At the r2SCAN+rVV10 level, a slab model of the cubic HfO2 (110) surface (Fm-3m, free-standing, 7 cation layers) (symmetry-restricted, without adsorbates) (remark: not checked against measurements; keeps its phase only while its symmetry is held) shows a surface stress along the cell's 5.04 Å edge (positive if tensile) of -2.29 N/m, a surface stress perpendicular to the cell's 5.04 Å edge (positive if tensile) of 6.67 N/m and a magnitude of the shear surface stress along the cell's 5.04 Å edge of 0.02 N/m.
According to r2SCAN+rVV10, a freestanding (001)-oriented Hf0.5Zr0.5O2 thin film 8 cation layers thick, cut from the ferroelectric orthorhombic Pca2_1 phase (polar axis along c, alternating Hf and Zr planes, 1 OH⁻ adsorbed on the positive surface and 1 H⁺ on the negative surface per 26 Å² cell) (remark: not checked against measurements) has a surface stress along the cell's 5.04 Å edge (positive if tensile) of 2.22 N/m, a surface stress perpendicular to the cell's 5.04 Å edge (positive if tensile) of -0.46 N/m and a magnitude of the shear surface stress along the cell's 5.04 Å edge of 2.49 N/m.